{"formula": "orthorhombic BaZnS2", "sg": "Pnma", "xc": "r2SCAN+rVV10", "calculated band gap [eV]": 2.18}